Calculations on 4H-SiC(11-20) with 29.8 O per nm² adsorbed onto the initially bare surface (in-plane supercell area: 1.07 nm2) with RPBE//r2SCAN+rVV10 (remark: a rebuilt layer, which a real surface needn't reach; r2SCAN+rVV10 missed its lab check on level shifts) yield a change in the vacuum level from the unmodified surface, with potentials aligned deep in the slab of 1.33 eV. With rev-vdW-DF2//r2SCAN+rVV10, we obtain for rearranged fluorinated h-La$_{2}$O$_{3}$(0001) (with F) plus 1.7 nm⁻² of adsorbed HF (in-plane supercell area: 1.20 nm2) (remark: a rebuilt layer, which a real surface needn't reach) a change in the vacuum level from the unmodified surface, with potentials aligned deep in the slab of 0.06 eV. With r2SCAN+rVV10, we obtain for Cl-adsorbed Ge(100) (θ = 7.8 Cl/nm², clean starting surface: p(2×2), buckled dimers) (in-plane supercell area: 1.28 nm2) (remark: a rebuilt layer, which a real surface needn't reach; this method missed its lab check on level shifts) a change in the vacuum level from the unmodified surface, with potentials aligned deep in the slab of 1.38 eV. Calculations on TiO$_{2}$-terminated tetragonal SrTiO$_{3}$(001), initially clean, with 5.0 HBr nm⁻² adsorbed (in-plane supercell area: 1.21 nm2) with HSE06//r2SCAN+rVV10 (remark: a rebuilt layer, which a real surface needn't reach) yield a change in the vacuum level from the unmodified surface, with potentials aligned deep in the slab of 1.41 eV. Calculations on initially bare bixbyite In2O3(111), after adsorbing 6.8 HCl per nm² (1.78 nm² cell) with r2SCAN+rVV10 (remark: a rebuilt layer, which a real surface needn't reach) yield a change in the vacuum level from the unmodified surface, with potentials aligned deep in the slab of 1.59 eV. With RPBE//r2SCAN+rVV10, we obtain for initially bare GaN(10-10), after replacing 2 N by 3 O at 6.1 places per nm² (in-plane supercell area: 0.99 nm2) a change in the vacuum level from the unmodified surface, with potentials aligned deep in the slab of 1.95 eV. With HSE06//r2SCAN+rVV10, we obtain for diamond(111), with one H on each top C atom, after adsorbing 2.3 O per nm² (in-plane supercell area: 0.88 nm2) (remark: r2SCAN+rVV10 missed its lab check on level shifts) a change in the vacuum level from the unmodified surface, with potentials aligned deep in the slab of 0.31 eV. With rev-vdW-DF2//r2SCAN+rVV10, we obtain for F- and NH-bearing amorphous Si$_{3}$N$_{4}$, restructured, with 1.7 N/nm² swapped for 3 F apiece (in-plane supercell area: 1.16 nm2) (remark: a rebuilt layer, which a real surface needn't reach; one patch of a glass that a learned potential made) a change in the vacuum level from the unmodified surface, with potentials aligned deep in the slab of 0.55 eV. Calculations on HBr/GeO$_{2}$(110) (rutile, 1.9 molecules nm⁻² adsorbed on the clean surface) (in-plane supercell area: 1.07 nm2) with HSE06//r2SCAN+rVV10 (remark: sensitive to the slab's thickness) yield a change in the vacuum level from the unmodified surface, with potentials aligned deep in the slab of -0.25 eV. With RPBE//r2SCAN+rVV10, we obtain for fully dehydroxylated, siloxane-bridged α-quartz SiO$_{2}$(0001) following uptake of 7.0 HCl/nm² on the clean surface (in-plane supercell area: 1.44 nm2) (remark: a rebuilt layer, which a real surface needn't reach) a change in the vacuum level from the unmodified surface, with potentials aligned deep in the slab of -0.36 eV. Calculations on Cl-substituted, OH-terminated amorphous Al$_{2}$O$_{3}$ (rearranged, 3.6 OH nm⁻² replaced) (in-plane supercell area: 1.11 nm2) with r2SCAN+rVV10 (remark: a rebuilt layer, which a real surface needn't reach; one patch of a glass that a learned potential made) yield a change in the vacuum level from the unmodified surface, with potentials aligned deep in the slab of 2.54 eV. Calculations on the fluorinated anatase TiO$_{2}$ (001) surface bearing 4.7 terminal F/nm², after 4.7 O/nm² were each substituted by 2 F (in-plane supercell area: 1.28 nm2) with RPBE//r2SCAN+rVV10 (remark: a rebuilt layer, which a real surface needn't reach) yield a change in the vacuum level from the unmodified surface, with potentials aligned deep in the slab of 0.58 eV. With r2SCAN+rVV10, we obtain for S-adsorbed Si(100) (θ = 10.2 S/nm², clean starting surface: p(2×2), buckled dimers) (in-plane supercell area: 1.18 nm2) (remark: a rebuilt layer, which a real surface needn't reach; this method missed its lab check on level shifts) a change in the vacuum level from the unmodified surface, with potentials aligned deep in the slab of 0.72 eV. Calculations on clean Si$_{0.5}$Ge$_{0.5}$(100)-p(2×2) with asymmetric dimers after uptake of 3.3 H/nm² (in-plane supercell area: 1.23 nm2) with r2SCAN+rVV10 (remark: one random arrangement of the alloy; this method missed its lab check on level shifts) yield a change in the vacuum level from the unmodified surface, with potentials aligned deep in the slab of -0.14 eV. With HSE06//r2SCAN+rVV10, we obtain for a restructured bare (001) surface of monoclinic ZrO$_{2}$ following exchange of 0.9 oxygen atoms per nm² for 2 Cl apiece (in-plane supercell area: 1.07 nm2) a change in the vacuum level from the unmodified surface, with potentials aligned deep in the slab of 0.31 eV. With HSE06//r2SCAN+rVV10, we obtain for a-Si$_{2}$N$_{2}$O bearing 1.7 NH$_{2}$, 3.4 OH and 3.4 NH nm⁻², after adsorption of 3.4 HCl nm⁻² (in-plane supercell area: 1.18 nm2) (remark: a rebuilt layer, which a real surface needn't reach; one patch of a glass that a learned potential made; the starting surface has a lower form) a change in the vacuum level from the unmodified surface, with potentials aligned deep in the slab of 0.85 eV. Calculations on fluorinated monoclinic HfO$_{2}$(001) with 7.6 bridging fluorine atoms per nm², after adsorbing 3.8 HF molecules per nm² (in-plane supercell area: 1.05 nm2) with HSE06//r2SCAN+rVV10 (remark: the starting surface has a lower form) yield a change in the vacuum level from the unmodified surface, with potentials aligned deep in the slab of 0.25 eV. With RPBE//r2SCAN+rVV10, we obtain for a GaAs(110) slab with 6.7 HCl per nm² adsorbed on its originally bare surface (in-plane supercell area: 1.35 nm2) (remark: a rebuilt layer, which a real surface needn't reach; r2SCAN+rVV10 missed its lab check on level shifts) a change in the vacuum level from the unmodified surface, with potentials aligned deep in the slab of -0.32 eV. With HSE06//r2SCAN+rVV10, we obtain for HF/fluorinated Y$_{2}$O$_{3}$(111) (bixbyite, 2.1 HF per nm² adsorbed on a surface with 3.1 bridging F per nm²) (in-plane supercell area: 1.94 nm2) a change in the vacuum level from the unmodified surface, with potentials aligned deep in the slab of -0.73 eV. Calculations on HF/SnO$_{2}$(110) (rutile, 0.8 molecules nm⁻² adsorbed on the clean surface) (in-plane supercell area: 1.29 nm2) with r2SCAN+rVV10 (remark: sensitive to the slab's thickness) yield a change in the vacuum level from the unmodified surface, with potentials aligned deep in the slab of 0.03 eV. With r2SCAN+rVV10, we obtain for initially bare α-MoO3(010), after adsorbing 5.4 HBr per nm² (1.29 nm² cell) (remark: a rebuilt layer, which a real surface needn't reach; the slab may be too thin) a change in the vacuum level from the unmodified surface, with potentials aligned deep in the slab of -0.56 eV. With HSE06//r2SCAN+rVV10, we obtain for InP (110) surface, bare before adsorption, with 10.9 × 10¹⁴ H atoms/cm² adsorbed (in-plane supercell area: 1.47 nm2) (remark: a rebuilt layer, which a real surface needn't reach; r2SCAN+rVV10 missed its lab check on level shifts) a change in the vacuum level from the unmodified surface, with potentials aligned deep in the slab of -0.67 eV.